Calculated properties

When Pt3PdZr4Ge4 (Pm) is calculated with optB88-vdW (remark: doubtful: it includes the strain energy of another functional's geometry), the ZrPtGe–ZrPdGe mixing energy (Pnma endmembers as reference) is -2.943 meV per atom.